First-principles data

crystal	system	method	remark	result
clean Si(100)-p(2×2) (buckled dimers) + 13.5 F/nm²	one impact of a neutral 25 eV Ne atom, normal incidence, aimed 0.1 Å from the highest Si atom, on a line passing 1.30 Å from F 0.8 Å above the top and 1.50 Å from F 0.6 Å above the top, slab at 0 K, depth measured below the host's highest atom, negative above it	r2SCAN molecular dynamics	one trajectory, not a mean	substrate kinetic energy E_k at 34.4 fs 11.76 eV; substrate kinetic energy E_k at 43.4 fs 12.81 eV; substrate kinetic energy E_k at 52.3 fs 10.06 eV; substrate kinetic energy E_k at 61.2 fs 6.60 eV; substrate kinetic energy E_k at 70.1 fs 5.56 eV; substrate kinetic energy E_k at 110.9 fs 5.94 eV
single-layer WSe2 nanosheet	one impact of a neutral 25 eV Ar atom, incident perpendicular to a 0 K slab, targeted 0.1 Å from the middle of the widest opening between the top atoms, undeflected path passing 1.81 Å from one top Se atom and 1.94 Å from another, depths positive below and negative above the uppermost host atom	r2SCAN molecular dynamics	one trajectory, not a mean	substrate kinetic energy E_k at 1.2 fs 0.00 eV; substrate kinetic energy E_k at 7.1 fs 0.00 eV; substrate kinetic energy E_k at 13.1 fs 0.00 eV; substrate kinetic energy E_k at 19.2 fs 0.06 eV; substrate kinetic energy E_k at 26.1 fs 0.66 eV; substrate kinetic energy E_k at 27.7 fs 0.99 eV
single-layer MoS2 nanosheet	one impact of a neutral 25 eV Xe atom, θ_in = 0°, aimed 0.1 Å from the uppermost Mo atom along a line 1.77 Å and 1.80 Å from top S atoms, surface at 0 K, depth below the host's top atom, negative if above	r2SCAN molecular dynamics	one trajectory, not a mean	substrate kinetic energy E_k at 111.6 fs 5.80 eV; substrate kinetic energy E_k at 196.6 fs 4.83 eV; substrate kinetic energy E_k at 230.5 fs 6.19 eV; substrate kinetic energy E_k at 255.4 fs 6.58 eV; substrate kinetic energy E_k at 303.7 fs 5.67 eV; substrate kinetic energy E_k at 346.1 fs 6.74 eV
clean Mo(110) surface	one impact of a neutral 50 eV Ar atom, incident axis tilted 75° from the surface normal, two top-layer Mo atoms 1.83 and 1.43 Å off axis, slab T = 0 K, depth from the top host atom (+ below, − above)	r2SCAN molecular dynamics	one trajectory, not a mean	substrate kinetic energy E_k at 153.8 fs 0.38 eV; substrate kinetic energy E_k at 199 fs 0.67 eV
freestanding monolayer h-BN	one impact of a neutral 5 eV H atom, polar angle 0°, aim 0.1 Å from highest B, trajectory clearing a top B by 0.10 Å and a top N by 1.38 Å, T_slab = 0 K, depth origin at the host's highest atom, positive downward	r2SCAN molecular dynamics	one trajectory, not a mean	substrate kinetic energy E_k at 12.7 fs 0.52 eV; substrate kinetic energy E_k at 14.9 fs 0.43 eV; substrate kinetic energy E_k at 55.1 fs 0.43 eV